clean Ru(0001) versus OH/H2O-terminated GaN(0001) (3:1 ratio, all topmost Ga atoms capped), initial uptake of RuO4 with no inhibitor, P_prec = 10 Pa
functional: transition-state theory on optB88-vdW//r2SCAN+rVV10 (no better than guessing on published processes)
remark: r2SCAN+rVV10 missed its lab check on sticking probabilities; first steps on ideal surfaces, not a film's selectivity; the limits are for a further step that takes 1 s or no time; the slab has a lower form; this approach missed its lab check on selectivity; uptake on GaN is rough; uptake on Ru(0001) may be too high
minimum log10 ratio of the uptake rate on Ru(0001) to that on GaN at 150 °C: 11.2
minimum log10 ratio of the uptake rate on Ru(0001) to that on GaN at 250 °C: 9.9
minimum log10 ratio of the uptake rate on Ru(0001) to that on GaN at 350 °C: 9.1
upper limit of the log10 uptake-rate ratio Ru(0001)/GaN at 150 °C: 21.7
upper limit of the log10 uptake-rate ratio Ru(0001)/GaN at 250 °C: 20.8
upper limit of the log10 uptake-rate ratio Ru(0001)/GaN at 350 °C: 20.2